trigonal Al₂TaTi₃N₂ (P3m1)
functional: HISS+SOC
theoretical VBM–CBM gap: 0.00 eV

trigonal Sr₃STe₂ (P3̄m1)
functional: optB88-vdW
E_f: -2.14 eV per atom

trigonal Hg₂Zn₂SSe₃ (P3m1)
functional: r2SCAN
theoretical VBM–CBM gap: 0.28 eV

Ag2Sn3 (P-3m1)
functional: vdW-DF2
electronic density of states near the Fermi level (within about 0.2 eV): 0.516 states/eV per atom
isotropic shear modulus μ (Hill approximation): 1.69 GPa
E_Hill: 4.99 GPa
elastic stiffness coefficient c11: 35.30 GPa
elastic stiffness coefficient c12: 29.08 GPa
elastic stiffness coefficient c13: 33.53 GPa